Task: estimate the r²SCAN+rVV10 result for Ca4Se3S (space group P4/mmm).
Answer: shear modulus 38.8 GPa, elastic modulus (E) 94.5 GPa, Poisson's ratio σ 0.22, density 3.56 g/cc, bulk modulus −V(∂P/∂V) 55.8 GPa and A^U 0.37

Q: What does r²SCAN give for YAg3Ti4O12 (space group Im-3)?
A: The DOS at EF is 0.24 per eV per atom.